{"formula": "AlWO4", "sg": "Cm, No. 8", "xc": "vdW-DF2", "remark": "doubtful: it includes the strain energy of another functional's geometry", "energy of formation [eV/atom]": -2.69}
{"formula": "Fe2Se3O12", "sg": "P21/c", "xc": "DFT-r2SCAN", "remark": "not the ground state; without LO-TO splitting", "top optical phonon [cm-1]": 978}
{"formula": "MnSe (manganese(II) selenide)", "sg": "P-3m1, No. 164", "case": "-2% biaxial strain in the (0001) plane", "xc": "mTASK", "net moment [μB/atom]": 0.00}
{"formula": "VRbP2O8", "sg": "C2/m, No. 12", "xc": "AM05", "energy of formation [eV/atom]": -2.23}